DFT results

RbNa2TaO4 (rubidium sodium tantalum oxide) in I-42m, tetragonal by r2SCAN meta-GGA → electron effective mass 0.57 m_e
MgF2 (magnesium fluoride) in I4_1/amd, tetragonal by r2SCAN meta-GGA → electron effective mass 0.57 m_e
C21H28Cl6O3 in P1, triclinic by r2SCAN+rVV10 → electron effective mass 7.30 m_e
NaLi2YAs2 (sodium lithium yttrium arsenide) in P-3m1, trigonal by r2SCAN meta-GGA → electron effective mass 0.50 m_e
Tl2CuPa2S6 (thallium copper protactinium sulfide) in C2/m, monoclinic by r2SCAN+rVV10 → electron effective mass 5.20 m_e
Li3HfV2Se6 (lithium hafnium vanadium selenide) in C2/m, monoclinic by r2SCAN meta-GGA → electron effective mass 29.00 m_e
C12H32CuF2N4O4 in P-1, triclinic by r2SCAN+rVV10 → electron effective mass 46.00 m_e
LaAuOSe in P4bm by r2SCAN meta-GGA → electron effective mass 0.38 m_e